DFT results

With HSE06, we obtain for a •N≡Si2Ga dangling bond with an added H, near the interface of Si3N4 on polar-face GaN (interface 1, GaN (0001) (Ga face)/amorphous Si3N4, d = 1.3 Å into the Si3N4) (remark: one site in one model; a lower structure may be missing; a form with H as a separate proton is probably lower; not checked against measurements) an E_b (>0 bound) vs. interstitial H at 1.8 Å in a-Si3N4, E_F = E_VBM(GaN) of -2.21 eV.